Computed values

compound; symmetry; method; bulk modulus [GPa]; experiment
CaB₂S₄; I4/m, no. 87; PET-MAD-S 1.6 (machine-learned potential); 37; -
Li₃AgLu₄Se₈; P-3m1, no. 164; DFT (PBEsol); 52; -
NbVO4; Pmn21; r2SCAN meta-GGA; 98; -
Mg₅BeNiS₈; Immm, no. 71; PET-MAD-S 1.6 (machine-learned potential); 70; -
Fr3HBr2; P-3m1; HSEsol; 11; -
CoMoSe₄; P2/c, no. 13; PET-OMat-S (machine-learned potential); 98; -
In2Ge2Te7; C2/m; MACE-MPA-0 (machine-learned potential); 20; -
Hf₃Zr₃AgSb₂; P-62m, no. 189; PET-OMat-S (machine-learned potential); 114; -
Rh₃Ni₃Ru₂Al₈; P4/mmm, no. 123; r2SCAN meta-GGA; 202; -
La₂SiBr₂; P-3m1, no. 164; PET-OMAD-S+D3(BJ) (machine-learned potential); 31; -
ZnCu₂Ag; P4/mmm, no. 123; HSE06 hybrid DFT; 108; -
Pt₂B; P4/mmm, no. 123; DFT (PBEsol); 282; -
TaCo₆Ti₅; Cmmm, no. 65; PET-OMat-S (machine-learned potential); 161; -
SnSb₂O₆; C2/c, no. 15; PET-OMat-S (machine-learned potential); 91; -
β-cristobalite SiO₂; I-42d, no. 122; BEEF-vdW; 29; SiO2 (amorphous, silica glass): bulk modulus = 37 GPa
Mg₆CuGa₂; P-62m, no. 189; DFT (PBEsol); 51; -